Within HISS, an interstitial O2 molecule in amorphous Ga-Zn oxide (Ga:Zn = 1:5) (at a site beside a void where it rests at charge 0 as a triplet O2 molecule, with O bonded to no metal, and O bonded to Zn at 2.38 Å, Fermi level at the conduction band minimum, against O2 gas) (remark: a learned potential made the glass; not checked against measurements, and a related check on crystals missed; without dispersion; one site in one model) is found to have an energy required to form the defect in charge state 0 of 0.54 eV and an energy required to form the defect in charge state -1 of -1.14 eV.
O₃/Cl/Si₀.₅Ge₀.₅(100)-(2×1) with 1 ML Cl, i.e. one Cl per surface dimer atom (coverage 0.82 per nm², intact) was studied in HSE06-D3//r²SCAN+rVV10 (remark: not checked against measurements; one random arrangement of the alloy; at best metastable, as a reacted form is lower in r2SCAN+rVV10; a bond of the surface opens), where its adsorbate binding energy Eb (more negative = stronger binding) equals -1.38 eV.
an isolated pair of neutral Kr and Ag atoms (lowest electronic state found, classical scattering by the repulsive part of the potential, by centre-of-mass energy) was studied in scalar-relativistic MP2 (remark: not checked against measurements; less sure, as one determinant describes the pair poorly), where its momentum-transfer cross section at 1000 eV equals 1.72 Å² and its momentum-transfer cross section at 3000 eV equals 0.894 Å².
the aqueous cleavage of the Sn-N bond of Sn(OH)3-NHSn(OH)3 (a cluster model of the oxidised surface of a nitride of Sn) by HF2⁻ (3 further explicit waters, etchant at 1 mol/L, a path on which the metal first binds the new group) was studied in ωB97M-V/SMD//B3LYP-D4 (remark: this method missed its lab check; includes the metal's uptake of water; the metal may hold too few waters; forms with a further bridge, which can be much lower, were left out), where its relative Gibbs energy of the post-reaction complex (25 °C, separated reactants as zero) equals -132.6 kJ/mol.
Within r²SCAN, B migration by the interstitial mechanism in TaN (P-6m2) (at rest B takes a site of N and pushes that atom out, at the highest saddle for diffusion in three dimensions, B next to 1 N and 2 Ta) is found to have an energy ħω of the lower of the two B modes transverse to the diffusion path (frozen lattice) of 89 meV and a higher B vibrational frequency ħω normal to the jump path in a rigid host lattice of 150 meV.
the third transition state in the aqueous cleavage of the Si-O bond of SiF3-OSiH3 (a cluster model of SiO2) by HF with H3O⁺ (3 further explicit waters, etchant at 1 mol/L, its parts already together, associative path; at this point: Si-O breaks) was studied in ωB97M-V/SMD//B3LYP-D4, where its Wiberg bond index (WBI) for the Si-O bond to the departing group equals 0.17, its intrinsic atomic orbital (IAO) charge on the Si center equals 2.14 e and its partial charge on the leaving oxygen from intrinsic atomic orbital analysis equals -0.86 e.
Within HSE06, the complex formed by a hydrogen interstitial and a hydrogen interstitial (Hᵢ–Hᵢ) in fluorite calcium fluoride (in its lowest form at each charge) (remark: the pair may not be bound; not checked against measurements) is found to have a minimum principal component of the elastic dipole tensor, charge state +2, Fermi level at the valence band maximum (positive for expansion) of 5.0 eV, an intermediate principal component of the defect elastic dipole in charge state +2, Fermi energy at the valence-band maximum, positive for a defect that expands the host of 6.8 eV and a largest principal value of the elastic dipole tensor in charge state +2 with the Fermi level at the VBM (positive for lattice expansion) of 16.6 eV.
a freestanding (111)-oriented cubic Fm-3m ZrO₂ thin film with a thickness of 5 cation layers (at +1.5% biaxial strain, bare, held to its symmetry) was studied in r²SCAN+rVV10 (remark: not checked against measurements; keeps its phase only while its symmetry is held), where its average bond length in cation layer 1 from the surface (averaged over both surfaces) equals 2.209 Å, its average bond length in cation layer 2 from the surface (averaged over both surfaces) equals 2.203 Å and its average bond length in cation layer 3 from the surface (averaged over both surfaces) equals 2.212 Å.
a vacancy of Se beside a vacancy of Se in the same plane in free-standing monolayer 2H-WSe2 was studied in r²SCAN+rVV10 with spin–orbit coupling (remark: such values missed their lab check), where its (−1/0) thermodynamic transition level above the valence band edge equals 1.11 eV, its (−1/0) thermodynamic transition level below the conduction band edge equals 0.31 eV, its vacuum-referenced (0/-1) charge transition level equals -3.98 eV, its (−2/−1) thermodynamic transition level above the valence band edge equals 1.92 eV, its (−2/−1) thermodynamic transition level below the conduction band edge equals -0.50 eV and its vacuum-referenced (-1/-2) charge transition level equals -3.17 eV.
orthorhombic lutetium monosilicide (Cmcm) was studied in PBEsol + Boltzmann transport (remark: the same calculation in r2SCAN missed its lab check), where its electron-phonon resistivity at 295 K along [100] equals 48.6 uOhm cm, its electron-phonon resistivity at 295 K along [010] equals 29.5 uOhm cm, its phonon-limited electrical resistivity along c at 295 K equals 9.14 uOhm cm and its phonon-limited electrical resistivity at 295 K, averaged over directions equals 18.3 uOhm cm.
gaseous InCl2(PH3) (name: dichloro(phosphine)indium) was studied in ωB97M-V without VV10//ωB97X-D3(BJ), where its μ equals 5.11 D.
Within ωB97X-D3(BJ), ReCl₅ + AlH₃ → ReHCl₄ + AlH₂Cl (gas-phase ligand exchange) is found to have a distance between the Re and Cl atoms of the reacting bond in the first reactant of 2.29 Å, a Re-Cl Mayer BO (reacting bond, reactant 1) of 1.04, a Hirshfeld charge of Re in the first reactant of 0.46 e, a bond distance d(Al–H) (reactant 2, reacting bond) of 1.59 Å, a MBO of the reacting Al–H bond in reactant 2 of 0.95 and an Al Hirshfeld charge (reactant 2) of 0.49 e.
Within r²SCAN+rVV10, rock salt AlN with Mg on 4.17% of the cation sites and Ti on 4.17% of the cation sites (stress-free, one quasi-random Al44Mg2Ti2N48 cell) (remark: not checked against measurements) is found to have a lattice parameter a of 4.056 Å.
Within r²SCAN, an extra Cu atom in amorphous Sc2O3 (charge +1, mean over cells) (remark: a learned potential made the glass) is found to have a Cu Bader charge, transition-state configuration of migration of 0.63 e, a total spin moment at the transition state (TS) of the hop of 0 μ_B, a dNN(Cu) at the migration transition state of 1.87 Å and an E_strain(TS) of the amorphous host, migration of 1.50 eV.
Within LAK on r²SCAN geometries, an O atom (bonded to 3 In; to 4 In without the defect; 1.84 Å from the defect) at interstitial H (charge +1; as a hydroxyl; nearest metals In at 2.6 Å, In at 2.7 Å, In at 2.8 Å, In at 2.9 Å and In at 3.0 Å) in a-In-Ga-O (cation ratio In:Ga = 3:1) (remark: such values missed their lab check; a learned potential made the glass; includes a lasting rearrangement of the glass) is found to have a ¹⁷O C_Q of 4.09 MHz.
C₂H₂ on clean α-Al₂O₃(0001) (coverage 0.73 per nm², intact) was studied in r²SCAN+rVV10 (remark: some Bader basins are ill defined), where its net atoms-in-molecules (Bader) charge on the adsorbate equals -0.22 e.